DFT results

* α-In₂Se₃-type monolayer of GaInSe₃ (Se-Ga-Se-In-Se from the bottom), initialized polar with the tetrahedrally coordinated metal underneath the octahedrally coordinated one, then relaxed: r2SCAN+rVV10 (remark: not checked against measurements) min. Ga-Se bond length (Ga CN 4) 2.32 Å, longest Ga–Se bond distance at the 4-coordinate Ga site 2.50 Å, min. In-Se bond length (In CN 6) 2.64 Å, longest In–Se bond distance at the 6-coordinate In site 2.84 Å